DFT (PBEsol) run on InAuCuSn (#156) finished: electron-phonon resistivity at 300 K = 8 μΩ cm
DFT (PBE) run on W₂Al₃ (#139) finished: N(E) within ~0.2 eV of E_F = 0.505 states/eV per atom
DFT (PBE) run on TiWAlC (#186) finished: formation enthalpy = -0.5 eV/atom
SevenNet-0 (machine-learned potential) run on WMoCSi (#25) (remark: doubtful: it relaxed to a cell whose proportions differ from the given one's by over 8%) finished: lowest optical phonon frequency at Γ (imaginary shown as negative) = 101.7 cm⁻¹